- TlSrFeCl5 (C2/c): r2SCAN+U+rVV10 hole effective mass along the b axis 4.4 m_e, hole eff. mass (5° from bc-plane normal) 4.7 m_e, hole eff. mass (5° from c) 12 m_e
- Sn3K2Br8 (C2/m): r2SCAN+rVV10 hole effective mass along the b axis 1.9 m_e, effective hole mass along a direction 3° from the a axis 4.3 m_e, hole effective mass at 3° from the c* axis 8.6 m_e
- Dy3ONS2 (C2/m): DFT-r2SCAN effective hole mass along a direction 10° from the a axis 0.61 m_e, hole effective mass along the b axis 1.3 m_e, hole effective mass at 10° from the c* axis 6.3 m_e
- ordered Rb0.5K1.5AuBi (Pm): r2SCAN+rVV10 effective mass of holes at an angle of 14° to [101] 1.4 m_e, hole effective mass along the b axis 1.5 m_e, effective mass of holes at an angle of 17° to [10−1] 3.1 m_e
- FrSb2 (C2/m): r2SCAN+rVV10 effective mass of holes in the c direction 0.38 m_e, hole effective mass along the b axis 1.5 m_e, m_h* normal to the bc plane 22 m_e
- SbO2H5Cl6 (C2/c): r2SCAN+rVV10 hole eff. mass (7° from c) 2.0 m_e, hole eff. mass (7° from bc-plane normal) 11 m_e, hole effective mass along the b axis 22 m_e
- OsCs2Br5Cl (I4mm): r2SCAN+rVV10 hole effective mass in the ab plane 1.7 m_e
- Bi2DyK3Se6 (C2/m): r2SCAN+rVV10 hole effective mass along the b axis 0.57 m_e, effective mass of holes in the a direction 0.60 m_e
- Sn2PdAgF11 (C2/m): DFT-r2SCAN hole effective mass along the b axis 1.9 m_e, hole eff. mass (10° from bc-plane normal) 18 m_e
- PuH2CP2O6 (C2/m): DFT-r2SCAN hole eff. mass (11° from c) 5.7 m_e, hole eff. mass (11° from bc-plane normal) 14 m_e, hole effective mass along the b axis 43 m_e
- FeSeS (P21/c): DFT-r2SCAN hole effective mass along [10−1] 0.72 m_e, hole effective mass along the b axis 1.8 m_e, hole effective mass along [101] 2.3 m_e
- La2O(CN2)2 (C2/c): DFT-r2SCAN hole effective mass at 3° from the c* axis 1.0 m_e, hole effective mass along the b axis 3.7 m_e, effective hole mass along a direction 3° from the a axis 4.0 m_e
- Rh2PtNa2O6 (C2/m): DFT-r2SCAN effective mass of holes in the a direction 4.4 m_e, hole effective mass along the b axis 5.5 m_e, effective mass of holes along c* 16 m_e
- VNaK2S4 (Pmn2_1): r2SCAN+rVV10 effective mass of holes in the c direction 1.0 m_e, effective mass of holes in the a direction 3.5 m_e, hole effective mass along the b axis 6.7 m_e
- Ge3Te2Se (P-3m1): r2SCAN+rVV10 hole effective mass in the ab plane 0.025 m_e, effective mass of holes in the c direction 0.026 m_e
- BiEuBa2O6 (P-1): DFT-r2SCAN effective mass of holes at an angle of 7° to [01−1] 1.9 m_e, effective mass of holes at an angle of 7° to [011] 6.0 m_e, hole eff. mass (3° from bc-plane normal) 31 m_e